First-principles data

Within r2SCAN, AlAuTi2 in I4/mmm, No. 139 is found to have a bulk modulus K of 137 GPa.